Ag3MnBr2Cl6 (P-1); r2SCAN+U+rVV10; magnitude of CQ(Br): 274 MHz; highest Br NQR frequency: 150 MHz
triclinic FeS2O8 (No. 2); r2SCAN+rVV10; ΔEf: -1.3 eV/atom